Calculated properties

At the r2SCAN+rVV10 level, rock-salt NdSe (Fm-3m) shows an energy of formation of -2.1 eV/atom. Measurements on it find a formation enthalpy of -86 kcal/mol, or -1.86 eV/atom (298 K).